SbTeSe4 [No. 12] (C2/m site ordering) was studied in r2SCAN+D3(BJ), where its density of states within about 0.4 eV of the Fermi level equals 0.360 states/eV per atom and its energy relative to the C2/c order equals 0.832 meV/atom.
Within SOGGA11, TaTiVZrS8 [No. 10] is found to have a density of states within about 0.4 eV of the Fermi level of 0.392 states/eV per atom, a spin polarisation near the Fermi level of 38.18 % and a largest spin moment on one atom of 1.355 μB.
Ti3O [No. 155] (at a pressure of 4 GPa) was studied in MS-PBEl, where its density of states within about 0.4 eV of the Fermi level equals 0.667 states/eV per atom.
Nb2Re2Se5Te3 [No. 156] was studied in HSE06, where its density of states within about 0.4 eV of the Fermi level equals 0.338 states/eV per atom and its spin polarisation near the Fermi level equals 17.32 %.
ZrHfGaC [P3m1] (on the lattice of ZrNbGaC) was studied in r2SCAN+rVV10, where its density of states within about 0.4 eV of the Fermi level equals 0.330 states/eV per atom.
Within LDA, Sr3Sc2ZrO9 [P-3m1] is found to have a density of states within about 0.4 eV of the Fermi level of 0.737 states/eV per atom.
Within LDA, Sr3NiN3 [No. 63] is found to have a density of states within about 0.4 eV of the Fermi level of 0.749 states/eV per atom and a largest spin moment on one atom of 0.292 μB.
Ta5Nb5Mn2 [No. 25] (Pmm2-ordered, unlike-pair fraction 41%) was studied in OFR2, where its density of states within about 0.4 eV of the Fermi level equals 1.034 states/eV per atom.
VTi2Si3C6 [P3m1] (+2% uniaxial strain along [11-20]) was studied in optB88-vdW, where its density of states within about 0.4 eV of the Fermi level equals 0.319 states/eV per atom.
Within PBEsol, TaW4ZrN6 [No. 187] is found to have a density of states within about 0.4 eV of the Fermi level of 0.406 states/eV per atom.
Co3NiIn12 [No. 38] (at a pressure of 1.5 GPa) was studied in PBEsol, where its density of states within about 0.4 eV of the Fermi level equals 0.436 states/eV per atom.
Within r2SCAN+rVV10, CoGe4 [P3121] (on the lattice of RuGe4) is found to have a density of states within about 0.4 eV of the Fermi level of 0.249 states/eV per atom.